Task: estimate the PBEsol+DMFT result for Ni₆RhCr [P4/mmm, no. 123].
Answer: maximum long-time d-shell magnetic moment in the paramagnetic phase 2.118 μ_B, max. instantaneous d moment 2.853 μ_B and quasiparticle mass renormalisation 2.312

Q: What does r²SCAN give for CsBrCl₂ [P6₃/mmc, no. 194] ((0001) in-plane biaxial strain of +2%)?
A: The volume per atom is 51.6 Å^3/atom.